ordered Mg₀.₃₇₅Zn₀.₆₂₅Te [Pm]; r²SCAN; calculated band gap 2.06 eV
wurtzite MgSe [P6₃mc], +1.8% shear strain between [0001] and [11-20]; HSEsol; calculated band gap 3.51 eV; vs experiment: unstrained MgSe (zinc blende, F-43m): band gap = 4.05 eV (300 K)